First-principles data

Within r2SCAN meta-GGA, Ba2BiSbO6 [R-3] is found to have a density ρ of 7.41 g/cm^3, an energy above the lowest-energy combination of other phases of -50 meV atom⁻¹ and an atomization energy per atom of 4.83 eV atom⁻¹.
the chromium tungsten oxide CrW2O6 [#136] was studied in r²SCAN+U, where its density ρ equals 8.63 g/cm^3.
Within r2SCAN meta-GGA, TiP-type HfP [P63/mmc] is found to have a density ρ of 9.68 g/cm^3, an atomization energy per atom of 6.31 eV atom⁻¹ and a density of states at the Fermi level of 0.27 per eV per atom. In experiments on it, the density is 9.78 g/cm³ (hexagonal, theoretical (X-ray) density).
the strontium manganese oxide SrMnO3 [#12] was studied in r2SCAN meta-GGA, where its density ρ equals 5.49 g/cm^3, its energy above the lowest-energy combination of other phases equals 14 meV atom⁻¹ and its atomization energy per atom equals 5.33 eV atom⁻¹.
Na2NiPdF6 [I4/m] was studied in DFT (PBE), where its density ρ equals 4.07 g/cm^3, its energy above the lowest-energy combination of other phases equals 70 meV atom⁻¹ and its atomization energy per atom equals 3.69 eV atom⁻¹.
Within r²SCAN+rVV10, the thallium mercury selenide Tl2Hg3Se4 [#62] is found to have a density ρ of 8.72 g/cm^3, an energy above the lowest-energy combination of other phases of 18 meV atom⁻¹ and an atomization energy per atom of 2.29 eV atom⁻¹.
Within DFT (PBE), the barium aluminum silicide Ba3Al2Si3 [#189] is found to have a density ρ of 3.75 g/cm^3, an energy above the lowest-energy combination of other phases of 82 meV atom⁻¹, an atomization energy per atom of 3.60 eV atom⁻¹ and a density of states at the Fermi level of 0.43 per eV per atom.
Within r²SCAN+U+rVV10, ilmenite-type NaMnCl3 is found to have a density ρ of 2.67 g/cm^3 and an energy above the lowest-energy combination of other phases of 4 meV atom⁻¹. In experiments on NaMnCl3 (R-3), the density is 2.62 g/cm³ (ilmenite type, 293 K, immersion in toluene).